Computed values

MACE-MPA-0 (machine-learned potential) predicts that La5AlO9 (space group R3) has a frequency of the lowest Γ-point optical mode (negative values denote imaginary frequencies) of 47.98 1/cm.
GGA-PBE gives LiNiP (space group P4/nmm) a ρ of 3.958 g/cm³, a mean nearest-neighbour distance of 2.368 Å, a lattice parameter a of 3.730 Å, a c-axis length of 5.825 Å and a mean distance between the nickel site and the 4 closest atoms of 2.264 Å.